DFT results

Within LDA, CGa4Br6O (R3m, no. 160) (external pressure of 1 GPa) is found to have a mean atomic volume of 24.6 Å³/atom. vanadium molybdenum tantalum oxide (VMo2TaO8) (P3m1, no. 156) was studied in r2SCAN+rVV10, where its mean atomic volume equals 11.3 Å³/atom.